Simulation summary

At the r2SCAN+rVV10//rev-vdW-DF2 level, Rh(hfac)(CO)₂* dissociation to Rh(CO)₂* + hfac* on the (211) facet of rhodium (hfac: hexafluoroacetylacetonate) (remark: the same calculation in rev-vdW-DF2 missed its lab check; DFT didn't follow the whole path; the slab's lower magnetic state isn't used) shows an activation barrier from the adsorbed reactant of 0.55 eV and an energy of the transition state relative to the gas-phase reactant of -4.12 eV.
According to rev-vdW-DF2, solid Ga(C2H6Se)Cl3 (C2H6Se has SMILES C[Se]C) (molecular crystal, space group Pbcm, 4 formula units per primitive cell) has a density of 2.340 g/cm³, a shortest lattice constant of 6.185 Å, a middle lattice constant of 10.369 Å, a longest lattice constant of 12.621 Å and a lowest optical phonon wavenumber at Γ of 12 cm-1.
According to r2SCAN+rVV10, SiH3(NMe2) adsorbed on Ir(111), with a quarter layer of O in fcc hollows (2×2) (adsorbed as the whole molecule, 0.98 per square nanometre) (remark: at best metastable, as a reacted form is lower in r2SCAN+rVV10) has a deformation energy of the surface of 0.26 eV, a deformation energy of the adsorbate of 0.36 eV, an interaction energy of the deformed adsorbate and surface of -2.05 eV and a nonlocal dispersion term of the adsorption energy of -0.62 eV.
At the LDA level, perovskite SrTiO3 with 1 Al for Ti and 1 F for O in 4 formula units (lowest arrangement found, stress-free, space group P4, pseudocubic axes a ≤ b ≤ c) (remark: the same calculation in PBEsol on the r2SCAN+rVV10 structure missed its lab check) shows an optical permittivity along a of 5.35, an optical permittivity along b of 5.35 and an optical permittivity along c of 5.13.
According to HISS, phosphorus incorporated on the oxygen sublattice in alpha-quartz O₂Si (N↑ − N↓ equivalent to 1 μB at q = +4 and 0 μB at q = +3, higher-lying local minimum at q = +3) (remark: it has rearranged away from the named sites; one charge is never the lowest (negative U); a lower electronic state was found; an unsure charge correction; such values missed their lab check) has a vertical emission energy if radiative (electron capture at charge +4) of 3.80 eV, a vertical photoionization energy (electron release from charge +3) of 6.20 eV, a vertical emission energy if radiative (hole capture at charge +3) of 2.77 eV and a vertical photoionization energy (hole release from charge +4) of 5.18 eV.
At the r2SCAN level, the fcc-Cu₀.₂₅Pd₀.₇₅ random alloy shows a lattice constant a of 3.840 Å, a mean Cu-Cu bond length of 2.694 Å, a mean Cu-Pd bond length of 2.686 Å and a mean Pd-Pd bond length of 2.739 Å.
At the PBEsol level, AlN (wurtzite), La content 16.7% of cation sites ((0001) film, biaxial strain ε = +3%, one quasi-random cation arrangement in an Al₄₀La₈N₄₈ cell) (remark: the same calculation in r2SCAN+rVV10 missed its lab check) shows an electromechanical coupling kt² of 10.3 %.
According to r2SCAN ΔSCF on r2SCAN+rVV10 geometries, a Cl atom (bonded to Al, and to Zn of the surface; accepting an H bond from O) of intact adsorbed AlMe2Cl on amorphous InGaZnO₄ with a surface OH density of 6.9 nm⁻² (coverage 0.86 × 10¹⁴ cm⁻²) (remark: not checked against measurements; one small patch, and a learned potential made the glass; the surface is metastable, as it has a lower form; a bond of the surface opens) has a core-level Cl 2p3/2 binding-energy shift (relative to Cl bonded to Al in gaseous AlMe2Cl) of -1.26 eV, an initial-state part of the Cl 2p3/2 shift (relative to Cl bonded to Al in gaseous AlMe2Cl) of 0.17 eV and a final-state (screening) part of the Cl 2p3/2 shift (relative to Cl bonded to Al in gaseous AlMe2Cl) of -1.43 eV.